Calculated properties

Within r²SCAN, K₂BiRuO₆ [R3̄] is found to have an enthalpy of formation of -1.32 eV/atom.

Within r²SCAN, Lu₃BiO₆ [R3̄] is found to have an enthalpy of formation of -3.11 eV/atom.

Mg₂MnN₂ [I4/mmm] was studied in r²SCAN+rVV10, where its enthalpy of formation equals -0.64 eV/atom.

Cr₂VO₃(OH)₃ [Pmn2₁] was studied in r²SCAN+U+rVV10, where its enthalpy of formation equals -1.96 eV/atom.

FePdOCl₃ [P2₁/m] was studied in HSE, where its enthalpy of formation equals -1.08 eV/atom.

Within GGA-PBE, NdPtIn [Pnma] is found to have an enthalpy of formation of -0.93 eV/atom.

Y₂ScH₃Te₃ [P6₃/mmc] was studied in r²SCAN+rVV10, where its enthalpy of formation equals -1.22 eV/atom.

BaCoF5 [C2/m] was studied in r²SCAN+U, where its enthalpy of formation equals -3.06 eV/atom.

(NH₄)₂WCl₆ [Fm3̄m] was studied in r²SCAN+rVV10, where its enthalpy of formation equals -0.84 eV/atom.

Within r²SCAN+U, Ni2FeO2(BO3) [Pbam] is found to have an enthalpy of formation of -1.80 eV/atom.

Na3MnCr3O8 [R-3m] was studied in r²SCAN+U, where its enthalpy of formation equals -2.22 eV/atom.

Within r²SCAN+rVV10, KCrO₂(AsO₄) [P1̄] is found to have an enthalpy of formation of -1.67 eV/atom.